Calculated properties

formula & symmetry & case & method & remark & γ$_{surf}$ [J/m^2] \\
\hline
Ta$_{3}$W$_{4}$ & I4/mmm & (001) face, t$_{film}$ = 11.3 Å & PET-MAD-S 1.6 (machine-learned potential) & - & 3.15 \\
Pt4Pd4Bi & I4/mmm & (100) surface, 8.5 Å film & PET-MAD-S 1.6 (machine-learned potential) & - & 1.67 \\
IrCo$_{3}$Ni & R3m & (11$\bar{2}$0) face, t$_{film}$ = 5.1 Å & PBEsol & - & 2.79 \\
Y$_{3}$ScIr$_{4}$ & P4/mmm & (110) face, t$_{film}$ = 9.3 Å & PBEsol & - & 1.67 \\
LiSrAs & Pnma & (010) surface, 11.2 Å film & LDA & doubtful: it includes the strain energy of another functional's geometry & 0.83 \\
YSc$_{2}$N & R$\bar{3}$m & (11$\bar{2}$0) face, t$_{film}$ = 8.1 Å & PBEsol & - & 1.40 \\
TiSiO4 & P-421m & (001) surface, 17.1 Å film & PBEsol & - & 2.21 \\
SrLaCuTe$_{3}$ & P2$_{1}$/m & (010) face, t$_{film}$ = 4.4 Å & r²SCAN+D3(BJ)-ATM & - & 0.53 \\
HgP$_{2}$ & P4$_{3}$2$_{1}$2 & (001) face, t$_{film}$ = 14.7 Å & r²SCAN+SOC & doubtful: it includes the strain energy of another functional's geometry & 0.40 \\
Au$_{6}$In$_{2}$Sn & C2/m & (010) face, t$_{film}$ = 8.0 Å & r2SCAN & - & 0.35 \\
geikielite (magnesium titanate) & - & (10$\bar{1}$1) face, t$_{film}$ = 8.3 Å & HISS & doubtful: it includes the strain energy of another functional's geometry & 1.53 \\
RuFeAl2 & Fm-3m & (110) surface, 8.3 Å film & MS-PBEl & doubtful: it includes the strain energy of another functional's geometry & 1.95 \\
Ni$_{3}$Sn$_{2}$Sb & Cmcm & (100) face, t$_{film}$ = 5.9 Å & LDA & doubtful: it includes the strain energy of another functional's geometry & 1.45 \\
Co$_{2}$Pt$_{4}$Ni$_{3}$ & C2/m & (100) face, t$_{film}$ = 12.2 Å & HSE06 & doubtful: it includes the strain energy of another functional's geometry & 1.71 \\
CaYPd$_{4}$Al$_{2}$ & P$\bar{6}$m2 & (11$\bar{2}$0) face, t$_{film}$ = 10.8 Å & r2SCAN & - & 1.30 \\
Zr$_{3}$RhPd$_{2}$Al$_{3}$ & P$\bar{6}$2m & (10$\bar{1}$0) face, t$_{film}$ = 12.4 Å & r2SCAN & - & 2.00 \\
Y$_{2}$InSn$_{2}$ & P4/mbm & (100) face, t$_{film}$ = 3.9 Å & HISS & doubtful: it includes the strain energy of another functional's geometry & 1.00 \\
HfTi2Al2 & P4/mbm & (100) surface, 14.7 Å film & rVV10 & doubtful: it includes the strain energy of another functional's geometry & 2.13 \\
BaPdO$_{3}$ & C2/m & (110) face, t$_{film}$ = 9.7 Å & r2SCAN & - & 0.53 \\
Zr$_{2}$Ti$_{3}$Si$_{4}$ & P2$_{1}$/c & (010) face, t$_{film}$ = 13.5 Å & MACE-MPA-0 (machine-learned potential) & - & 2.29 \\
Ru$_{2}$ZnO$_{6}$ & P4$_{2}$/mnm & (101) face, t$_{film}$ = 8.1 Å & r2SCAN & - & 1.27 \\
RhNiP & P$\bar{6}$2m & (10$\bar{1}$0) face, t$_{film}$ = 10.2 Å & HSE06 & doubtful: it includes the strain energy of another functional's geometry & 1.76 \\
Hf3Nb2C3N2 & I4/mmm & (110) surface, 9.0 Å film & r2SCAN & - & 1.60 \\
BaIrO$_{5}$ & P$\bar{1}$ & (001) face, t$_{film}$ = 13.2 Å & r²SCAN+D3(BJ) & - & 0.57 \\